According to HSE03, Al₂Ga₂As₃Sb (Pmm2) (remark: doubtful: it includes the strain energy of another functional's geometry) has an energy of mixing from Al4As3Sb and Ga4As3Sb in the Pmm2 structure of 1.583 meV/atom.